{"formula": "MoReS₃Se", "case": "2D sheet, +1.5% uniaxial strain along the shortest lattice vector", "xc": "DFT (PBE)", "mean density of states in a window of roughly ±0.2 eV centred on E_F [states/eV per atom]": 0.520}
{"formula": "ScBN₂", "sg": "Amm2", "case": "using the AlBN₂ cell parameters", "xc": "DFT-LDA", "mean density of states in a window of roughly ±0.2 eV centred on E_F [states/eV per atom]": 0.146}
{"formula": "ordered PdSe₀.₅Te₀.₅", "case": "2D sheet", "xc": "RPBE", "mean density of states in a window of roughly ±0.2 eV centred on E_F [states/eV per atom]": 1.033}
{"formula": "Cu3Ag3Sn2", "sg": "Pmm2", "case": "+2% biaxial strain in the (001) plane", "xc": "DFT (PBEsol)", "mean density of states in a window of roughly ±0.2 eV centred on E_F [states/eV per atom]": 0.260, "average in-plane stress (tensile positive) [GPa]": 2.232}
{"formula": "AuAsO2", "sg": "R-3m", "case": "on the lattice of AuSbO2", "xc": "DFT (PBE)", "remark": "doubtful", "mean density of states in a window of roughly ±0.2 eV centred on E_F [states/eV per atom]": 0.067}
{"formula": "PtCuAl₃", "sg": "P3m1", "case": "under biaxial strain of +1% in the (0001) plane", "xc": "DFT (PBE)", "mean density of states in a window of roughly ±0.2 eV centred on E_F [states/eV per atom]": 0.194, "E_strain [meV/atom]": 2.420, "average in-plane stress (tensile positive) [GPa]": 2.505}
{"formula": "CuInSn", "sg": "I4mm", "xc": "r2SCAN meta-GGA", "remark": "doubtful", "mean density of states in a window of roughly ±0.2 eV centred on E_F [states/eV per atom]": 0.464, "⟨v_F⟩ [10⁵ m/s]": 9.718}
{"formula": "Zn₂Pb", "sg": "Fd3̄m", "xc": "DFT-LDA", "mean density of states in a window of roughly ±0.2 eV centred on E_F [states/eV per atom]": 0.421}
{"formula": "copper", "sg": "Fm3̄m", "xc": "PBE+D3", "mean density of states in a window of roughly ±0.2 eV centred on E_F [states/eV per atom]": 0.297, "⟨v_F⟩ [10⁵ m/s]": 10.92}
{"formula": "B2 YIr", "sg": "Pm-3m", "xc": "LAK", "remark": "doubtful: the k-mesh, or the interpolation on it, may be too coarse", "mean density of states in a window of roughly ±0.2 eV centred on E_F [states/eV per atom]": 0.189, "⟨v_F⟩ [10⁵ m/s]": 2.298}
{"formula": "Ni₃CuAl₄", "sg": "R3̄m", "case": "under biaxial strain of -1% in the (0001) plane", "xc": "DFT (PBEsol)", "mean density of states in a window of roughly ±0.2 eV centred on E_F [states/eV per atom]": 0.331, "E_strain [meV/atom]": 2.844, "average in-plane stress (tensile positive) [GPa]": -3.885}
{"formula": "AsTe", "sg": "Fm-3m", "case": "+1% biaxial strain in the (111) plane, other dimensions held", "xc": "r2SCAN meta-GGA", "remark": "doubtful", "mean density of states in a window of roughly ±0.2 eV centred on E_F [states/eV per atom]": 0.506, "⟨v_F⟩ [10⁵ m/s]": 15.19}